r2SCAN meta-GGA predicts that Y2Mn4SnSi3 (space group Amm2) has a mean distance from Sn to its 5 nearest neighbours of 2.603 Å.